Compound & Symmetry & System & Method & Result \\
\hline
intermetallic NbZn$_2$Al & P4/mmm, no. 123 & - & DFT-r2SCAN & compression modulus 137 GPa \\
Li$_2$Mg$_3$Cl$_8$ (lithium magnesium chloride) & C2/m, no. 12 & - & DFT-r2SCAN & shear modulus 13 GPa; Young's modulus E 33 GPa \\
Ti$_8$C$_5$ (titanium carbide) & R$\bar{3}$m, no. 166 & - & DFT-r2SCAN & average volume per atom 12.4 Å^3/atom \\
vysotskite (palladium sulfide) & P4$_2$/m, no. 84 & - & DFT-r2SCAN & magnetic moment per atom 0.00 μ_B/atom \\
NaGd4S5 & I4/m & - & DFT-r2SCAN & E$_f$ -2.21 eV atom⁻¹ \\
In$_2$SiTe & I$\bar{4}$2d, no. 122 & - & DFT-r2SCAN & ΔE (α-NaFeO$_2$ type − this phase) 202 meV/atom \\
intermetallic Lu$_6$Ni$_2$Ga(011) surface & Immm, no. 71 & without spin polarization & DFT-r2SCAN & surface formation energy 1.36 J/m^2 \\
Ti$_8$C$_3$N$_4$ & C2/m, no. 12 & - & DFT-r2SCAN & E$_f$ -1.50 eV atom⁻¹ \\
cotunnite-type calcium hydride & Pnma, no. 62 & - & DFT-HSE06 & theoretical bandgap energy 4.06 eV \\
BaTcO$_3$ (barium technetium oxide) & Pm$\bar{3}$m, no. 221 & - & DFT-r2SCAN & compression modulus 183 GPa \\
ZnTi$_3$N$_2$ (zinc titanium nitride) & P6$_3$/mmc, no. 194 & - & DFT-r2SCAN & average volume per atom 11.9 Å^3/atom \\
ordered CuGa$_{0.5}$Al$_{0.5}$Se$_2$ & I$\bar{4}$, no. 82 & - & DFT-HSE06 & theoretical lowest direct bandgap 1.78 eV \\